Task: estimate the DFT-PBEsol result for lanthanum gold oxide (LaAuO3) (space group R-3c).
Answer: lowest Γ-point phonon frequency excluding acoustic modes (imaginary reported as negative) -155.9 cm-1

Q: What does hybrid DFT (HSE06) give for the Ti-Nb-Mo-Zn compound TiNbMoZn (space group P4mm) (-3% uniaxial strain along [001])?
A: The lowest Γ-point phonon frequency excluding acoustic modes (imaginary reported as negative) is 145.1 cm-1.

Q: What does DFT-PBEsol give for InGa2P2As (space group I-4m2) (at 2 GPa)?
A: The lowest Γ-point phonon frequency excluding acoustic modes (imaginary reported as negative) is 67.43 cm-1, the average κL at 300 K is 33.22 W/(m K), the phonon thermal conductivity κph in the plane normal to c at 300 K is 35.77 W/(m K) and the average lattice thermal conductivity of the isotopically pure crystal at 300 K is 33.72 W/(m K).

In the lab, Ga0.5Al0.5As (alloy, F-43m) at ambient pressure shows a thermal conductivity of 11 W/(m K) (alloy).
Q: What does DFT (r2SCAN) give for CuPt-ordered Ga0.5Al0.5As (at 1 GPa)?
A: The lowest Γ-point phonon frequency excluding acoustic modes (imaginary reported as negative) is 67.56 cm-1, the average κL at 300 K is 44.56 W/(m K), the phonon thermal conductivity κph in the plane normal to c at 300 K is 46.70 W/(m K), the lattice thermal conductivity in the c direction at 300 K is 40.28 W/(m K) and the average lattice thermal conductivity of the isotopically pure crystal at 300 K is 45.36 W/(m K).

Task: estimate the DFT (r2SCAN) result for Li2MgZnN2 (space group R3m) (+3% shear strain between [11-20] and [1-100]).
Answer: lowest Γ-point phonon frequency excluding acoustic modes (imaginary reported as negative) 199.3 cm-1, one-third of the trace of the high-frequency dielectric tensor 5.320 and direction-averaged n(0) 2.307

Task: estimate the DFT-PBEsol result for magnesium sulphide (space group P63mc).
Answer: lowest Γ-point phonon frequency excluding acoustic modes (imaginary reported as negative) 43.43 cm-1, average κL at 300 K 21.43 W/(m K), phonon thermal conductivity κph in the plane normal to c at 300 K 23.54 W/(m K), lattice thermal conductivity in the c direction at 300 K 17.21 W/(m K) and average lattice thermal conductivity of the isotopically pure crystal at 300 K 22.29 W/(m K)

Task: estimate the SevenNet-l3i5 (machine-learned potential) result for SrSnSb2O8 (space group C2/m).
Answer: lowest Γ-point phonon frequency excluding acoustic modes (imaginary reported as negative) -34.56 cm-1

Q: What does hybrid DFT (HSE06) give for scandium(III) selenide (space group Pnma) (+1.5% biaxial strain in the (001) plane)?
A: The lowest Γ-point phonon frequency excluding acoustic modes (imaginary reported as negative) is 57.04 cm-1.

Q: What does hybrid DFT (HSE06) give for silver copper antimonide (AgCuSb) (space group F-43m)?
A: The lowest Γ-point phonon frequency excluding acoustic modes (imaginary reported as negative) is 105.7 cm-1.

Q: What does vdW-DF2 give for trigonal selenium (-0.75% biaxial strain in the (10-10) plane)?
A: The lowest Γ-point phonon frequency excluding acoustic modes (imaginary reported as negative) is 93.71 cm-1.

Task: estimate the DFT-PBEsol result for zinc silicide (Zn4Si) (space group I-42m).
Answer: lowest Γ-point phonon frequency excluding acoustic modes (imaginary reported as negative) -52.70 cm-1

Task: estimate the DFT (r2SCAN) result for yttrium chromium nitride (Y2CrN) (space group R-3m) (-1.5% biaxial strain in the (0001) plane).
Answer: lowest Γ-point phonon frequency excluding acoustic modes (imaginary reported as negative) 71.17 cm-1

Q: What does DFT (r2SCAN) give for ZnGa2GeN4 (space group Pm) (on the lattice of ZnAl2GeN4)?
A: The lowest Γ-point phonon frequency excluding acoustic modes (imaginary reported as negative) is 124.9 cm-1, the one-third of the trace of the high-frequency dielectric tensor is 5.451 and the direction-averaged n(0) is 2.335.

Q: What does EAM (force field) give for the Cu-Ag compound CuAg (space group P-6m2)?
A: The lowest Γ-point phonon frequency excluding acoustic modes (imaginary reported as negative) is 91.72 cm-1.

Q: What does DFT (r2SCAN) give for the Cr-Bi compound Cr3Bi2 (space group R-3m)?
A: The lowest Γ-point phonon frequency excluding acoustic modes (imaginary reported as negative) is 71.67 cm-1.

Q: What does PET-MAD-S 1.6 (machine-learned potential) give for Cd5SSe2Te2 (space group R3m)?
A: The lowest Γ-point phonon frequency excluding acoustic modes (imaginary reported as negative) is 34.45 cm-1.